Calculated properties

1. monoclinic Ac1 Bi1 Rb2 S4 in P2/m, #10, at a pressure of 4 GPa: MACE-MPA-0 (machine-learned potential) cell volume per atom 28.7 Å3/atom
2. Mn2FeAl in F-43m: DFT-r2SCAN cell volume per atom 13.4 Å3/atom
3. cubic Nb1 Ti2 Zn1 in Fm-3m, #225: DFT (LDA) cell volume per atom 15.3 Å3/atom
4. cubic Al1 O6 Pb2 Ta1 in Fm-3m, #225, at a pressure of 4.5 GPa: DFT-HSE06 cell volume per atom 11.8 Å3/atom